When InGdI (P3̄m1) is calculated with hybrid DFT (HSE06), the calculated band-gap energy is 0.19 eV.
When MgCaSr₆ (I4/mmm) is calculated with DFT (r2SCAN), the spontaneous magnetization is 0.050 T and the spin polarization at the Fermi level is -12 %.
When Ra2CuO2Br (R-3m) is calculated with r2SCAN+rVV10, the average volume per atom is 27.8 Å3/atom.
We ran r2SCAN+U on CsRbPuBr6 (Cc) and found that its spontaneous magnetization is 0.14 T.
When AlHf₂N (R3̄m) is calculated with DFT (r2SCAN), the ρλ product along the least favorable axis is 16.0 ×10⁻¹⁶ Ω m².
We ran DFT (r2SCAN) on Zr9Mo4Ru (P63/mmc) and found that its avg. Bader charge (Zr) is 0.84 e, its avg. Bader charge (Mo) is -1.27 e and its avg. Bader charge (Ru) is -2.44 e.
We ran hybrid DFT (HSE06) on Cu₂CeSr₂Se₅ (C2/m) and found that its calculated smallest direct band-gap energy Eg,dir is 1.29 eV, its calculated Eg^SOC is 0.95 eV and its calculated lowest direct bandgap including spin-orbit interaction is 1.17 eV.
We ran DFT (r2SCAN) on Nb₂P (Pmma) (remark: metallic, and in good metals electrons carry most of the heat) and found that its K/μ is 1.84, its compressional wave velocity is 6.96 km s⁻¹, its transverse elastic wave velocity vt is 3.90 km s⁻¹, its average sound velocity is 4.35 km s⁻¹, its Debye temp. is 514 K and its glass limit of κ_lat is 1.3 W/m·K.